DFT results

Q: What does r²SCAN give for the (110) surface of Mg3La4Sc (P4/mmm) (11.0 Å film)?
A: The surface energy is 0.8 J m⁻².

Task: estimate the rVV10 result for the (11-20) surface of UCu2As2 (P-3m1) (6.0 Å film) (remark: doubtful: it includes the strain energy of another functional's geometry).
Answer: surface energy 1.2 J m⁻²

Q: What does DFT-LDA give for a (10-10) slab of Al3CuY3Si2 (No. 189) (film thickness 5.9 Å) (remark: doubtful: it includes the strain energy of another functional's geometry)?
A: The surface energy is 1.5 J m⁻².

Task: estimate the vdW-DF-C09 result for a (110) slab of ordered Ta0.6Nb0.4W (No. 10) (film thickness 9.5 Å) (remark: doubtful: it includes the strain energy of another functional's geometry).
Answer: surface energy 3.8 J m⁻²

Q: What does GGA-PBEsol give for a (10-10) slab of In6PtSr2 (No. 164) (film thickness 5.7 Å)?
A: The surface energy is 0.6 J m⁻².

Task: estimate the r²SCAN result for a (101) slab of Au4VHf (No. 123) (film thickness 6.4 Å).
Answer: surface energy 1.8 J m⁻²

Q: What does HSEsol give for the (010) surface of TiAu9 (C2/m) (6.0 Å film) (remark: doubtful: it includes the strain energy of another functional's geometry)?
A: The surface energy is 1.4 J m⁻².

Q: What does DFT-LDA give for a (0001) slab of D019 InNi3 (film thickness 10.4 Å) (remark: doubtful: it includes the strain energy of another functional's geometry)?
A: The surface energy is 2.0 J m⁻².

Task: estimate the HSEsol result for a (010) slab of AgAuK2O4 (No. 38) (film thickness 8.6 Å) (remark: doubtful: it includes the strain energy of another functional's geometry).
Answer: surface energy 0.2 J m⁻²

Task: estimate the GGA-PBEsol result for a (110) slab of NbTi (No. 221) (film thickness 18.2 Å).
Answer: surface energy 2.1 J m⁻²

Q: What does HISS+SOC give for the (100) surface of Ba2MgB2S6 (C2/m) (5.0 Å film) (remark: doubtful: it includes the strain energy of another functional's geometry)?
A: The surface energy is 0.5 J m⁻².

Task: estimate the HSE result for a (001) slab of WTa2Ge3Si3 (No. 5) (film thickness 19.8 Å) (remark: doubtful: it includes the strain energy of another functional's geometry).
Answer: surface energy 2.1 J m⁻²

Q: What does DFT-LDA give for a (010) slab of Hg3STe2 (No. 44) (film thickness 20.1 Å) (remark: doubtful: it includes the strain energy of another functional's geometry)?
A: The surface energy is 0.3 J m⁻².

Task: estimate the r²SCAN+SOC result for a (010) slab of CuAuCs2Se2 (No. 12) (film thickness 10.8 Å) (remark: doubtful: it includes the strain energy of another functional's geometry).
Answer: surface energy 0.3 J m⁻²

Q: What does PET-OMAD-S (machine-learned potential) give for a (110) slab of SnRh2 (No. 62) (film thickness 6.7 Å)?
A: The surface energy is 1.7 J m⁻².

Q: What does HSE give for a (100) slab of Rh2TbGe2 (No. 139) (film thickness 6.1 Å) (remark: doubtful: it includes the strain energy of another functional's geometry)?
A: The surface energy is 1.0 J m⁻².

Task: estimate the r²SCAN+SOC result for a (100) slab of Cu2Nb (No. 139) (film thickness 4.1 Å).
Answer: surface energy 2.2 J m⁻²

Task: estimate the r²SCAN result for the (110) surface of Li2CdSb (Fm-3m) (4.7 Å film).
Answer: surface energy 0.5 J m⁻²

Q: What does HSE give for a (100) slab of AgRbO2 (No. 63) (film thickness 11.6 Å)?
A: The surface energy is 0.2 J m⁻².

Task: estimate the r²SCAN result for a (001) slab of SnVS4 (No. 14) (film thickness 12.4 Å) (remark: doubtful).
Answer: surface energy 0.2 J m⁻²

Q: What does r²SCAN+D4 give for the (010) surface of In2AlF6 (C2/m) (10.8 Å film)?
A: The surface energy is 0.4 J m⁻².

Task: estimate the HISS result for the (100) surface of SrAg2Te2 (I4/mmm) (6.3 Å film) (remark: doubtful: it includes the strain energy of another functional's geometry).
Answer: surface energy 0.8 J m⁻²

Q: What does GGA-PBEsol give for a (010) slab of Bi2Sr2O2Te3 (No. 12) (film thickness 8.5 Å)?
A: The surface energy is 0.5 J m⁻².

Task: estimate the PET-OMAD-S (machine-learned potential) result for a (10-10) slab of CuY3Mg3Si2 (No. 189) (film thickness 18.5 Å).
Answer: surface energy 1.3 J m⁻²